Calculated properties

- monoclinic Pt2Co2GeSi3 (space group Pm): r2SCAN+rVV10 near-Fermi-level density of states (DOS, window half-width ≈ 0.2 eV) 0.199 states/eV per atom
- VSnS4 (space group Cmmm), at 3 GPa: DFT-PBE near-Fermi-level density of states (DOS, window half-width ≈ 0.2 eV) 0.325 states/eV per atom, electron spin polarization in an energy window around EF 64.05 %, highest spin moment of any atom 1.464 Bohr magnetons